crystal, symmetry, theory, result, experiment
orthorhombic YCoO3, -, two-component LDA, positron lifetime in the defect-free lattice 119 ps, -
(113) CsCa3O surface, #129, r²SCAN, surface energy γ 0.17 J/m², -
BaFeO3, #160, r2SCAN+U, ρ 6.08 g cm⁻³; formation energy ΔEcp relative to the most competing phases -31 meV atom⁻¹, BaFeO3 (perovskite type): density 6.303 g/cm³ (X-ray cell volume)
wurtzite-stannite Cu2MgSiSe4, -, r2SCAN+rVV10, magnetization M 0.00 μB per atom, -
Na4RhH5, #87, r2SCAN+rVV10, magnetization M 0.00 μB per atom, -
Th2SnO5, #164, r²SCAN, ρ 8.79 g cm⁻³; formation energy ΔEcp relative to the most competing phases 68 meV atom⁻¹; cohesive energy per atom 7.10 eV atom⁻¹, -
KMo4O8, I4/m, r2SCAN+U+rVV10, magnetization M 0.69 μB per atom, -
Mg11RuW12O48, #3, r2SCANh, ρ 7.09 g cm⁻³; formation energy ΔEcp relative to the most competing phases 51 meV atom⁻¹, -